When the reaction CH3CH2I* → C2H5* + I* on Mo(110) precovered with 8.9 Cl per nm² (1.12 nm² cell) is calculated with RPBE//rev-vdW-DF2 (remark: the barrier may be too high, as the path starts above the reactants' lowest state; the saddle is mainly another motion than the bond's breaking; the reactant is unbound in this method, so this means little), the activation energy from the adsorbed reactant is 2.66 eV.